DFT results

r2SCAN predicts that La3Rh7Au2 (R-3m) has a number of electrons in occupied 5d states per Au atom of 9.5 and a band center ε_5d − EF of occupied Au states of -4.85 eV.
r2SCAN predicts that tetragonal Sr2Rh3PdSn4 (#115) has a Rh–Sn nearest-neighbor distance of 2.61 Å, a Pd–Sn nearest-neighbor distance of 2.65 Å and a Sr–Rh nearest-neighbor distance of 3.45 Å.